r²SCAN shifted to the HSE06 gap with spin–orbit coupling run on K₂MgSnPo₄ in I4̄2m, no. 121 finished: refractive index for 589 nm light polarised normal to the c axis = 2.63, index of refraction along c at a wavelength of 589 nm = 2.75
r²SCAN shifted to the HSE06 gap run on Li2CdSiO4 in Pnma finished: index of refraction along a at a wavelength of 589 nm = 1.71, nb(589 nm) = 1.73, index of refraction along c at a wavelength of 589 nm = 1.73
r²SCAN+rVV10 shifted to the HSE06 gap run on C10H16N2S4 in P-1 finished: n(589 nm) at 33° from the b axis = 1.82, refractive index at 589 nm at 43° to the c axis = 1.84, refractive index at 589 nm in a direction 17° from the a axis = 2.04
r²SCAN shifted to the HSE06 gap run on GaAlO₃ in R32, no. 155 finished: refractive index for 589 nm light polarised normal to the c axis = 1.84, index of refraction along c at a wavelength of 589 nm = 1.81
r²SCAN shifted to the HSE06 gap run on AgCuF₃ in P2₁/c, no. 14 finished: nb(589 nm) = 1.76, refractive index at 589 nm in a direction 30° from the a axis = 1.78, refractive index at 589 nm at 54° to the c axis = 1.85
r²SCAN+rVV10 shifted to the HSE06 gap run on CsH₂ICl₈ in P1̄, no. 2 finished: n(589 nm) at 26° from the b axis = 2.23, refractive index at 589 nm in a direction 34° from the a axis = 2.26, refractive index at 589 nm approximately along c* = 2.27
r²SCAN shifted to the HSE06 gap run on LiSeH in Ama2, no. 40 finished: index of refraction along a at a wavelength of 589 nm = 1.85, nb(589 nm) = 1.89, index of refraction along c at a wavelength of 589 nm = 1.89
r²SCAN shifted to the HSE06 gap run on DyNbO₄ in I4₁/a, no. 88 finished: refractive index for 589 nm light polarised normal to the c axis = 2.16, index of refraction along c at a wavelength of 589 nm = 2.07
r²SCAN shifted to the HSE06 gap run on AgPd₂F₅ in C2/m, no. 12 finished: refractive index at 589 nm at 26° to the c axis = 1.93, nb(589 nm) = 1.96, refractive index at 589 nm in a direction 50° from the a axis = 2.03
r²SCAN+U shifted to the HSE06 gap run on SrV(AsO₄)₂ in C2/m, no. 12 finished: n(589 nm) at 4° from the b axis = 1.88, refractive index at 589 nm at 16° to the c axis = 1.90, refractive index at 589 nm in a direction 20° from the a axis = 1.99
r²SCAN shifted to the HSE06 gap with spin–orbit coupling run on NaBiWO₄(SeO₄) in I4̄, no. 82 finished: refractive index for 589 nm light polarised normal to the c axis = 2.13, index of refraction along c at a wavelength of 589 nm = 2.12
r²SCAN+rVV10 shifted to the HSE06 gap run on InHCl in I4/mmm, no. 139 finished: refractive index for 589 nm light polarised normal to the c axis = 2.21, index of refraction along c at a wavelength of 589 nm = 2.16
r²SCAN shifted to the HSE06 gap run on ordered Hf₀.₅Zr₀.₅O₂ in P1̄, no. 2 finished: refractive index at 589 nm at 9° to the c axis = 2.08, n(589 nm) at 7° from the b axis = 2.15, refractive index at 589 nm in a direction 20° from the a axis = 2.16
r²SCAN shifted to the HSE06 gap run on BaPt₂S₃ in P4₁2₁2, no. 92 finished: refractive index for 589 nm light polarised normal to the c axis = 3.21, index of refraction along c at a wavelength of 589 nm = 3.14
r²SCAN+rVV10 shifted to the HSE06 gap run on Rb₂AgMgCl₅ in Cmc2₁, no. 36 finished: index of refraction along a at a wavelength of 589 nm = 1.71, nb(589 nm) = 1.70, index of refraction along c at a wavelength of 589 nm = 1.71
r²SCAN shifted to the HSE06 gap run on Sr₂Ta₂O₇ in Cmc2₁, no. 36 finished: index of refraction along a at a wavelength of 589 nm = 2.02, nb(589 nm) = 2.01, index of refraction along c at a wavelength of 589 nm = 2.06